According to HSE06, an In$_{4}$AgZr$_{5}$(110) slab [P4/mmm] (8.8 Å slab) (remark: doubtful: it includes the strain energy of another functional's geometry) has a surface energy of 1.46 J m⁻². At the LDA level, a BiAgSrBa(110) slab [F$\bar{4}$3m] (8.6 Å slab) (remark: doubtful: it includes the strain energy of another functional's geometry) shows a surface energy of 0.68 J m⁻². According to PBEsol, an IrKS$_{2}$(11$\bar{2}$0) slab [R$\bar{3}$m] (5.6 Å slab) has a surface energy of 0.96 J m⁻². At the EAM (force field) level, a CuPd$_{3}$Fe(001) slab [Cmcm] (5.8 Å slab) shows a surface energy of 1.66 J m⁻².